Pm-3m HfIr3(100) on Amm2 BaTiO3(100) by r²SCAN+rVV10 => shortest nearest-neighbour distance across the interface 2.06 Å, interface dipole barrier 0.394 eV
sodium(100)/rubidium iodide (100) by r²SCAN+rVV10 => shortest nearest-neighbour distance across the interface 3.24 Å, interface dipole barrier 0.785 eV
V₃B₂(100)/Sr₃Sn₂O₇(100) by r²SCAN+rVV10 => shortest nearest-neighbour distance across the interface 1.90 Å, interface dipole barrier 2.61 eV
erbium arsenide (100)/germanium selenide (001) by r²SCAN+rVV10 => shortest nearest-neighbour distance across the interface 2.88 Å, interface dipole barrier -0.109 eV